r2SCAN meta-GGA run on YNi2Au3 intermetallic (Cm) finished: formation energy = -0.5 eV per atom
r²SCAN+U+rVV10 run on potassium silver copper fluoride K2AgCuF6 (P2_1/c) finished: volume = 14 Å³ per atom